{"formula": "intermetallic Pd2ZnBi", "sg": "P4/mmm, tetragonal", "xc": "r²SCAN", "first-neighbor distance r(Pd–Zn) [Å]": 2.65, "first-neighbor distance r(Pd–Bi) [Å]": 3.06}
{"formula": "Fe4Co2SnSi (iron cobalt tin silicide)", "sg": "P-4m2, tetragonal", "xc": "r²SCAN", "N(E_F) [per eV per atom]": 0.64}
{"formula": "CaTmAgTe3 (calcium thulium silver telluride)", "sg": "P21/m, monoclinic", "xc": "HSE06", "remark": "4f levels left out", "calculated VBM–CBM gap [eV]": 1.18}
{"formula": "MgNi5As2 (magnesium nickel arsenide)", "sg": "Immm, orthorhombic", "xc": "r²SCAN", "number of electrons in occupied 3d states per Ni atom": 8.9, "occupied Ni 3d band centre relative to E_F [eV]": -2.08, "number of electrons in occupied 4s states per As atom": 1.7, "occupied As 4s band centre relative to E_F [eV]": -12.64, "number of electrons in occupied 4p states per As atom": 4.0, "occupied As 4p band centre relative to E_F [eV]": -5.27}
{"formula": "MnFe2F6 (manganese iron fluoride)", "sg": "P42/mnm, tetragonal", "xc": "r2SCAN+U", "slope of E_g versus pressure [meV/GPa]": 9.7, "calculated band gap volume deformation potential [eV]": -1.00, "calculated direct-gap volume deformation potential a_V [eV]": -1.53, "logarithmic derivative of the magnetic moment with respect to volume": 0.06, "inverse volume compressibility [GPa]": 103}
{"formula": "Ti2V2N3 (titanium vanadium nitride)", "sg": "C2/m, monoclinic", "xc": "r²SCAN", "stiffness matrix element C46 [GPa]": -14.7}
{"formula": "MnFeTi2O6", "sg": "P1", "xc": "r2SCAN+U shifted to the HSE06 gap", "refractive index extrapolated to infinite wavelength": 2.31, "high-frequency dielectric constant": 5.31, "refractive index at a wavelength of 589 nm": 2.45, "optical birefringence (λ → ∞)": 0.138, "birefringence at 589 nm": 0.151, "direct absorption onset at α = 1 μm⁻¹ [eV]": 2.67}
{"formula": "intermetallic Ba2Sr2Zn3", "sg": "R-3m, rhombohedral", "xc": "r²SCAN", "lightness (L*)": 79, "colour parameter a*": -5, "b* value": 5, "CIE 1976 a,b chroma": 7}